{"formula": "tetragonal CaNi₄Sn₂", "sg": "I4/mcm", "case": "(101)-oriented surface, 10.9 Å film", "xc": "HSE06 hybrid DFT", "electronic density of states near the Fermi level (within about 0.2 eV) [states/eV per atom]": 0.402}
{"formula": "VSn₂", "case": "thin film exposing the (0001) face, about 7 Å thick", "xc": "HSE12s", "magnetic moment [μB/atom]": 1.01}
{"formula": "Ir5Rh", "sg": "Amm2", "case": "(110) surface, 3.5 Å film", "xc": "BLYP", "work function [eV]": 4.26}
{"formula": "rhombohedral strontium tin oxide", "sg": "R3̄c", "case": "Si-on-Sn substitution (Si_Sn), 1 in 8", "xc": "r2SCAN meta-GGA", "a [Å]": 5.667, "cell parameter along the c axis [Å]": 13.81, "mean distance between the dopant and its 6 nearest neighbours [Å]": 1.853, "atomic volume change ΔΩ/Ω0 [%]": -3.528}
{"formula": "tetragonal PtPd₃Ni₄", "sg": "I4/mmm", "case": "(100)-oriented surface, 3.8 Å film", "xc": "optB86b-vdW+SOC", "work function [eV]": 5.29}
{"formula": "tetragonal MgGa₂Te₄", "sg": "I4̄", "case": "Cd-on-Mg substitution (Cd_Mg), 1 in 5", "xc": "r2SCAN+D3(BJ)", "substitution energy [eV]": 0.91}
{"formula": "orthorhombic Sr₂AgGeSi₂", "sg": "Fmmm", "case": "neutral Sr-site vacancy (V_Sr) (next to 2 Ag, 2 Ge and 8 Si), 24-atom cell", "xc": "rMS-RPBEl", "electronic density of states near the Fermi level (within about 0.4 eV) [states/eV per atom]": 0.326}
{"formula": "Lu5Sn3O", "sg": "Fmmm", "case": "neutral O vacancy, 36-atom cell, from the pure elements", "xc": "DFT (PBEsol)", "E_form [eV]": 6.31}
{"formula": "monoclinic Ge₂Sb₂SeTe₄", "sg": "Cm", "case": "Cd-on-Sb substitution (Cd_Sb) (next to 2 Se and 4 Te), 1 in 8", "xc": "r2SCAN+rVV10", "calculated energy of the lowest unoccupied state relative to the highest occupied state [eV]": 0.000}
{"formula": "NbMn₂ Laves phase", "case": "neutral Mn-site vacancy (V_Mn) (site 2 of 2), 36-atom cell", "xc": "DFT (PBEsol)", "electronic density of states near the Fermi level (within about 0.4 eV) [states/eV per atom]": 1.406}
{"formula": "Ru3CuNiAl5", "sg": "Pm", "xc": "PET-OMat-S (machine-learned potential)", "aggregate shear-wave velocity VS [km s⁻¹]": 3.695, "Debye temperature from elastic constants [K]": 517.5}
{"formula": "D03 Fe3Ga", "sg": "Fm-3m", "xc": "DFT-LDA", "electronic density of states near the Fermi level (within about 0.4 eV) [states/eV per atom]": 1.092, "spin polarisation near the Fermi level [%]": -6.54, "highest spin magnetic moment among all atomic sites [μ_B]": 2.309, "expt.": "ordered moment 2.18 μB (for Fe, 298 K, site D)"}